formula; symmetry; case; theory; remark; result; lab value
K3B6O10Cl; R3m; neutral K vacancy, 60-atom cell; HSE; -; "computed largest spacing between adjacent energy levels near the Fermi level 6.944 eV; largest atomic spin magnetic moment 0.275 Bohr magnetons"; -
VNb4O12; P1, no. 1; -; r²SCAN; doubtful; computed largest spacing between adjacent energy levels near the Fermi level 1.488 eV; -
Al4AsSb3; I-42m, no. 121; -; optB86b-vdW; -; "computed largest spacing between adjacent energy levels near the Fermi level 1.055 eV; computed occupied-unoccupied gap 1.055 eV"; -
antifluorite Mg2Ge; Fm-3m; -; r2SCAN+D3(BJ); -; "computed largest spacing between adjacent energy levels near the Fermi level 0.409 eV; computed occupied-unoccupied gap 0.409 eV"; band gap = 0.54 eV (antifluorite, 298 K, indirect)